Computed values

Compound & System & Method & Remark & Absolute IR intensity A per cell (E-field perpendicular to the surface) [km/mol] \\
\hline
amorphous SiO₂ slab bearing 4.1 OH per square nanometer of surface & band of the bend of OH bonded to Hf and Si (one mode per cell) at the reacting site before the step O-H* + O-HfI3* → (O)2HfI2* + HI (earlier: HfI4 binds at O-H and loses I as HI), lateral cell size 1.5 nm² & GGA-PBEsol & not checked against measurements; one small patch, and a learned potential made the glass & 59 \\